Computed values

cubic GaPdV6 (space group No. 200) by r²SCAN+Gutzwiller => m*/m_band (Gutzwiller approximation) 1.13, γ per f.u. (Gutzwiller) 46.0 mJ/(mol K²), RMS local magnetic moment along one axis on the most magnetic site (Gutzwiller approximation) 1.78 μ_B